Simulation summary

crystal & symmetry & functional & result \\
\hline
Pd$_2$Cr$_3$ & No. 12 & r²SCAN & average Bader volume of Cr 12.6 Å^3; average Bader volume of Pd 17.2 Å^3 \\
Bi3SbSe6 & P21/m & r²SCAN+rVV10 & m*$_{DOS}$,h 2.3 mₑ; valence-band effective DOS at 300 K 8.5e+19 per cm³; valence-band separation E$_{v1}$ − E$_{v2}$ 0.07 eV \\
V$_4$O$_7$F$_5$ & No. 1 & r²SCAN+U & number of 3d electrons per vanadium atom in filled states 2.8; centroid of the occupied V 3d PDOS (E$_{VBM}$ = 0) -4.25 eV; number of 2p electrons per oxygen atom in filled states 4.6; centroid of the occupied O 2p PDOS (E$_{VBM}$ = 0) -3.27 eV; number of 2p electrons per fluorine atom in filled states 5.6; centroid of the occupied F 2p PDOS (E$_{VBM}$ = 0) -4.96 eV \\
DyAg(C2O4)(SO4)·H2O & C2/m & r²SCAN+rVV10 shifted to the HSE06 gap & long-wavelength limit of the optical refractive index n$_∞$ 1.69; ion-clamped dielectric constant 2.84; 589 nm refractive index 1.71; birefringence Δn at long wavelengths 0.134; birefringence at 589 nm 0.139; Abbe number 47 \\
Pd$_2$Sr$_3$Sb$_4$ & No. 12 & r²SCAN+rVV10 & unscreened Drude plasma energy 2.88 eV; lowest bare plasma energy over all polarisations 2.01 eV; energy of the lowest plasmon mode 12.94 eV; Q$_{LSP}$ (−ε′/ε″) at 633 nm 0.12; fraction of incident sunlight absorbed by an opaque specimen 53 %; luminous transmittance of a 10 nm thick film 38 % \\
HfTaAl4 & F-43m & r²SCAN & computed fundamental gap including spin–orbit effects 0.00 eV \\
Fr2BiCuBr6 & Fm-3m & r²SCAN shifted to the HSE06 gap with spin–orbit coupling & long-wavelength limit of the optical refractive index n$_∞$ 2.40; ion-clamped dielectric constant 5.78; 589 nm refractive index 3.04; optical absorption edge at 1 μm⁻¹ (direct transitions only) 2.19 eV; computed blueshift of the absorption onset from the bandgap 0.70 eV; optical absorption edge at 10 μm⁻¹ (direct transitions only) 2.40 eV \\
C22H20CuN4O6 & P-1 & r²SCAN+rVV10 & magnetization M 0.02 Bohr magnetons per atom \\
Li2AgReCl8 & P2/m & r²SCAN+rVV10 & mean atoms-in-molecules (AIM) charge on Li 0.92 e; mean atoms-in-molecules (AIM) charge on Ag 0.80 e; mean atoms-in-molecules (AIM) charge on Re 1.88 e; mean atoms-in-molecules (AIM) charge on Cl -0.56 e \\
Y3Cu2B2N3 & I4/mmm & r²SCAN & modulus of rigidity 107 GPa; elastic modulus 266 GPa; Poisson coefficient 0.24; density 6.14 g cm⁻³; modulus of hydrostatic compression 171 GPa; A^U 0.30 \\
Sn$_3$PdRh$_2$Mg$_3$ & No. 189 & r²SCAN & spectral position of the reflectivity minimum 460 nm; reflectivity at the bottom of the spectral dip 41 % \\
C$_{18}$H$_{38}$Cl$_4$CrO$_4$Zn$_2$ & No. 2 & r²SCAN+rVV10 & magnetization M 0.06 Bohr magnetons per atom \\